Calculations on the 193Ir Mössbauer spectrum of Co2Ir3Pt2 (Cmmm) with r²SCAN yield a ⟨δ⟩ relative to Ir metal of 0.27 mm/s.
Calculations on the 193Ir Mössbauer spectrum of Mo2Rh3Ir3 (Amm2) with r²SCAN yield a ⟨δ⟩ relative to Ir metal of 0.81 mm/s.
With r²SCAN, we obtain for the 193Ir Mössbauer spectrum of Ba2Ir3PtSb4 (P-4m2) a ⟨δ⟩ relative to Ir metal of -0.38 mm/s.
With r²SCAN, we obtain for the 193Ir Mössbauer spectrum of Ti6Ir7Ga16 (Fm-3m) a ⟨δ⟩ relative to Ir metal of 0.08 mm/s.
With r²SCAN, we obtain for the 193Ir Mössbauer spectrum of FeIr6Rh (P4/mmm) a ⟨δ⟩ relative to Ir metal of 0.30 mm/s.
Calculations on the 193Ir Mössbauer spectrum of Ir4Rh3 (I4/mmm) with r²SCAN yield a ⟨δ⟩ relative to Ir metal of 0.32 mm/s.
With r²SCAN, we obtain for the 193Ir Mössbauer spectrum of GeIr2Y6 (Immm) a ⟨δ⟩ relative to Ir metal of 2.35 mm/s.
With r²SCAN, we obtain for the 193Ir Mössbauer spectrum of Ir4RuTi5 (P4/mmm) a ⟨δ⟩ relative to Ir metal of 1.44 mm/s.
Calculations on the 193Ir Mössbauer spectrum of CuHf4Ir3 (Pmm2) with r²SCAN yield a ⟨δ⟩ relative to Ir metal of 1.67 mm/s.
With r²SCAN, we obtain for the 193Ir Mössbauer spectrum of Mn3NiIr12 (P4/mmm) a ⟨δ⟩ relative to Ir metal of 0.43 mm/s.
Calculations on the 193Ir Mössbauer spectrum of Zr2Ir3Sn2 (R3m) with r²SCAN yield a ⟨δ⟩ relative to Ir metal of -0.02 mm/s.
Calculations on the 193Ir Mössbauer spectrum of YSc2Ir3 (P4/mmm) with r²SCAN yield a ⟨δ⟩ relative to Ir metal of 1.19 mm/s.